Simulation summary

With r2SCAN+rVV10, we obtain for CaBiInBr6 (space group P-31c, No. 163) an abs(CQ) for Bi of 9.76 MHz, a highest ν_NQR(Bi) of 1.63 MHz, a principal EFG component Vzz at the In site of 0.24 ×10²¹ V/m², a (Vxx − Vyy)/Vzz at the In site of 0.00, an abs(CQ) for In of 4.52 MHz and a highest ν_NQR(In) of 0.754 MHz.